Calculations on 1.4×10²¹ cm⁻³ S-doped GaAlAs₂ (P-4m2 host, As-site dopant fraction 6.25%) (non-SOC calculation, ordered alloy host at its undoped r2SCAN lattice constants, periodic neutral impurity array) with TASK on r²SCAN geometries (remark: not checked against measurements) yield a Γ-valley energy relative to the conduction band minimum in the undoped host of 0.159 eV, a Gamma-valley energy shift with respect to the CB edge due to doping of -0.092 eV, a conduction valley energy at k = 0.94·M (from Γ) relative to the CBM in the undoped host of 0.352 eV and a change on doping in the energy of the conduction valley at 0.94 of the way from Γ to M relative to the band edge of 0.054 eV.